* amorphous Ga-Zn mixed oxide with a molar Ga-to-Zn ratio of 2:1, O atom (neighbours Ga at 1.84 Å (which has 4 O), Ga at 1.86 Å (4 O), Ga at 1.89 Å (5 O)), quenched structure 3, no defects: r²SCAN ΔSCF (remark: not checked against measurements; a learned potential made the glass) core-level O 1s binding-energy shift (relative to its element's mean in the defect-free film) 0.42 eV
* amorphous Ga-Zn mixed oxide with a molar Ga-to-Zn ratio of 1:1, O atom (bonded to 2 Ga and 1 Zn; 2.67 Å from the defect) (the lower in coupling of 2 such) at an O vacancy (charge 0; the missing O was bonded to 3 Ga; nearest metals Ga at 1.6 Å, Ga at 1.7 Å, Ga at 2.4 Å, Zn at 3.0 Å and Zn at 3.4 Å): r²SCAN (remark: such values missed their lab check; a learned potential made the glass) quadrupole coupling C_Q of ¹⁷O 5.93 MHz, field-gradient asymmetry η 0.81
* gaseous NbFCl, name: chlorofluoroniobium: binary-encounter-Bethe (BEB) theory on G0W0 levels//ωB97X-D3(BJ) (remark: not checked against measurements) peak total electron-impact ionization cross section 9.89 Å², electron energy at the peak of the ionization cross section 74 eV
* diamond cubic Si (Fd-3m), Ge on Si's site next to Se on Si's site, charge +1, spin 1/2, about C3v symmetry, nucleus: Si with 4 Si at 2.35 to 2.36 Å, 5.78 Å from the atom with the most spin, mean of 3 alike: HSE (remark: probably depends on the cell's size; the isotropic part lacks core polarization) principal ²⁹Si hyperfine value (smallest in size) -16.0 MHz, principal ²⁹Si hyperfine value (middle in size) -16.1 MHz, principal ²⁹Si hyperfine value (largest in size) -17.7 MHz
* sapphire (alumina), Ge_Al-Y_Al associate, most favourable atomic arrangement for each defect charge: HSE (remark: not checked against measurements) relaxation volume (charge +1, Fermi level at the valence band top) 14.0 Å³, relaxation volume (charge +1, Fermi level at the conduction band bottom) 22.2 Å³, slope of the formation energy with tensile biaxial strain in the (001) plane (charge +1, Fermi level at the valence band top) -385 meV/%, slope of the formation energy with tensile strain under uniaxial stress along [100] (charge +1, Fermi level at the valence band top) -135 meV/%
* α-cristobalite SiO2(101) slab with 4.9 single Si–OH groups per square nanometer of surface, reaction O-BH2* + H2O → O-BH(OH)* + H2 (co-reactant's ligand exchange; following O-H* + BH3 → O-BH2* + H2; the grafted B is bonded to one O of the surface), computational cell spanning 1.63 nm^2: transition-state theory on r²SCAN+rVV10 (remark: this method missed its lab check on barriers) log10 of the rate of crossing the barrier in s⁻¹ (from the gas at 1 Torr, per free site, 100 °C) 3.1, log10 of the rate of crossing the barrier in s⁻¹ (from the gas at 1 Torr, per free site, 200 °C) 2.4, log10 of the rate of crossing the barrier in s⁻¹ (from the gas at 1 Torr, per free site, 300 °C) 2.0, log10 of the rate of crossing the barrier in s⁻¹ (from the gas at 1 Torr, per free site, 400 °C) 1.7, log10 of the rate constant of crossing the barrier in s⁻¹ (from the adsorbed state, 100 °C) 3.9, log10 of the rate constant of crossing the barrier in s⁻¹ (from the adsorbed state, 200 °C) 5.6
* polar orthorhombic (Pca21) HfO2 with Ca on 6.25% of the cation sites and Nb on 12.5% of the cation sites, stress-free, one quasi-random Hf26Nb4Ca2O64 cell, lowest unconstrained path found for polarization reversal in 32 formula units: HSE06 on r²SCAN+rVV10 geometries (remark: not checked against measurements) switching barrier 39.4 meV per formula unit
* a free-standing (0001) film of 6 cation layers cut from wurtzite (P63mc) ZnO, 2×2 cell, with 4 × (NH2⁻ added on the positive face and H⁺ added on the negative face) per 36 Å² cell: PBEsol on r²SCAN+rVV10 geometries (remark: not checked against measurements; some molecules are loosely bound and turn easily; sensitive to the arrangement of H) vacuum level at the polarization's positive face minus that at its negative face -0.09 eV
* the gas-phase protolysis Hf(N(CH3)2)4 + (CH3)2NNH2 → Hf(CH3N(CH3)NH)(N(CH3)2)3 + HN(CH3)2: transition-state theory with Eckart tunneling on ωB97M-V//ωB97X-D3(BJ) (remark: this method missed its lab check on rates; overstated, as the saddle lies below the reactants) log10 of the rate constant in cm³ molecule⁻¹ s⁻¹ (100 °C, high-pressure limit) -13.9, log10 of the rate constant in cm³ molecule⁻¹ s⁻¹ (200 °C, high-pressure limit) -14.4, log10 of the rate constant in cm³ molecule⁻¹ s⁻¹ (300 °C, high-pressure limit) -14.7, log10 of the rate constant in cm³ molecule⁻¹ s⁻¹ (400 °C, high-pressure limit) -14.9
* H_i near a-SiO2 on β-Ga2O3(010), 5.3 Å into the β-Ga2O3 from interface 2, bonded to 1 O at charge +1, bonded to 1 O at charge -1: HSE (remark: one site in one model) net spin moment (charge state +1) 0.00 μB, length of the H atom's shortest bond, to O (charge state +1) 0.967 Å, intrinsic atomic orbital (IAO) charge of the H atom (charge state +1) 0.39 e
* unmodified tungsten (110), ordered monolayer of the phosphonic acid C6H2F5O3P (R-PO(OH)2 → RPO3H* + ½ H2, R = pentafluorophenyl), 3.54 × 10¹⁴ molecules/cm², 2 per cell: rev-vdW-DF2 (remark: this kind of calculation missed its lab check; such tilts were far too large) mean tilt of the tails from the surface normal 7 degrees
* N dangling bond (backed by two Si) near the interface of Si3N4 on GaN(1-100), at a depth of 1.5 Å in amorphous Si3N4 from interface 1: TASK (remark: one site in one model; the same calculation in HSE06 missed its lab check) transition level above valence band of GaN (+1/0) 1.02 eV, transition level above valence band of GaN (0/-1) 1.96 eV
* rutile MgF2 (P42/mnm), interstitial Cr: DD-RSH-CAM (remark: this charge state isn't settled) distance from the Cr atom to its nearest neighbour, F (charge +6) 1.78 Å, distance from the Cr atom to its nearest neighbour, F (charge +3) 1.84 Å, distance from the Cr atom to its nearest neighbour, F (charge +2) 1.89 Å, distance from the Cr atom to its nearest neighbour, F (charge +1) 2.01 Å, distance from the Cr atom to its nearest neighbour, F (charge 0) 1.87 Å, distance from the Cr atom to its nearest neighbour, F (charge -1) 2.11 Å
* (100) face of MgO with no adsorbed species, one impact of a neutral 25 eV Ar atom, along the surface normal, projectile path 1.09 Å from O and 1.11 Å from Mg, each at the top of the surface, 0 K slab, depths from the highest atom of the host, negative above it: r²SCAN molecular dynamics (remark: the total energy wasn't well conserved; one trajectory, not a mean) kinetic energy of the slab (at 230.8 fs) 7.21 eV
* Ge(100)-p(2×2) with tilted dimers and no adsorbates, reaction SiCl3* → SiCl2* + Cl* (further dissociation; following Si2Cl6 → SiCl3* + SiCl3*; the grafted Si is bonded to one Ge of the surface; SiCl3 = trichlorosilyl), 1.28 nm² simulation cell: r²SCAN+rVV10 (remark: the saddle may be that of another motion) zero-point correction to the activation barrier -0.03 eV
* complex of hydrogen with silicon-site nitrogen close to where HfO2 meets (001)-oriented Si, depth 1.8 Å in the Si, upper (001) face against HfO2, interface 1: HSE (remark: one site in one model; a metastable level; the passivant doesn't stay bonded at the defect; includes a wider rearrangement of the stack; this method missed its lab check) transition level above valence band of Si (+2/+1) 0.02 eV
* amorphous indium gallium zinc oxide with an atomic ratio of In:Ga:Zn = 3:2:1, O atom (bonded to 2 In and 1 Ga; 2.69 Å from the defect) at an O vacancy holding one H (charge +1; as H on metal; the missing O was bonded to 3 In; nearest metals In at 2.0 Å, In at 2.5 Å, In at 3.2 Å, In at 3.3 Å and Ga at 3.5 Å): r²SCAN (remark: such values missed their lab check; a learned potential made the glass) quadrupole coupling C_Q of ¹⁷O 4.97 MHz, field-gradient asymmetry η 0.13
* a free-standing (001) film of 8 cation layers cut from polar orthorhombic (Pca21) ZrO2, polar axis c, with 2 H2O taken up on each face per 27 Å² cell, faces named by its polarization as cut: LDA on r²SCAN+rVV10 geometries (remark: not checked against measurements; the film left that phase as it relaxed, and what it became depends on the search; sensitive to the arrangement of H) vacuum level at the polarization's positive face minus that at its negative face 0.00 eV
* beta-Si3N4 (0001) surface, 6.0 NH2/nm² + 6.0 NH/nm², reaction N-H* + V(NMe2)4 → N-V(NMe2)3* + HNMe2 (first ligand exchange), 1.50 nm² simulation cell: HSE06-D3(BJ)//r²SCAN+rVV10 (remark: not checked against measurements; includes a rearrangement after desorption) desorption energy of the gaseous product -0.87 eV
* diplatinum silicide (I4/mmm), stretched along [100], otherwise unconstrained: r²SCAN distance between the Pt-Si neighbours that the load stretches most (at 9.4% tensile strain) 2.589 Å, distance between the Pt-Si neighbours that the load stretches most (at 9.7% tensile strain) 2.590 Å
* adsorbate-free β-phase Ga2O3(010), ordered monolayer of the sulfonic acid C18H38O3S (R-SO3H → RSO3* + H*, R = octadecyl, H* on a surface anion): optB88-vdW on rev-vdW-DF2 geometries (remark: this kind of calculation missed its lab check) packing density with the lowest energy per molecule (out of 1.46, 2.91 and 4.37) 1.46 molecules/nm²
* ruthenium monosilicide (Pm-3m), Zn_Si, element-rich limits at μ_i = μ_i(pure element) or where a vacancy formation energy reaches zero, other compounds neglected: PBEsol on r²SCAN geometries (remark: not checked against measurements; may not be converged with the cell's size) solution energy (Ru-rich, Zn from bulk Zn) -0.46 eV, solution energy (Si-rich, Zn from bulk Zn) 0.46 eV
* wurtzite GaN (P63mc), Fe on Ga's site next to interstitial H, in its lowest form at each charge: r²SCAN (remark: not checked against measurements) relaxation volume (charge +1, Fermi level at the valence band top) 7.2 Å³, relaxation volume (charge +1, Fermi level at the conduction band bottom) 12.9 Å³, slope of the formation energy with tensile biaxial strain in the (001) plane (charge +1, Fermi level at the valence band top) -168 meV/%, slope of the formation energy with tensile strain under uniaxial stress along [100] (charge +1, Fermi level at the valence band top) -57 meV/%
* silicon dangling bond back-bonded to three O atoms near the interface of nitrided SiO2 on Si0.75Ge0.25(110) strained to the Si lattice, 6.1 Å into the amorphous SiO2 from interface 1, total charge 0, reaction: Si• + HF → Si-F + H: LC-ωPBE + transition-state theory with a kT/h prefactor (remark: one path at one site in one model; the released atom ends up bonded, not free; not checked against measurements) log10 of the zero-point-corrected reverse rate per second (at 125 °C) -19.2, log10 of the zero-point-corrected reverse rate per second (at 400 °C) -5.8